[HSE06 ΔSCF on r²SCAN geometries] AlN, complex formed by Sc incorporated on the Al sublattice and a vacancy on the Al sublattice, charge -3, atom: Sc with 5 N at 1.94 to 2.65 Å, part of the defect (remark: such values missed their lab check, which had only other elements): Sc 2p BE shift referenced to the scandium-on-aluminum defect with charge 0 = -1.65 eV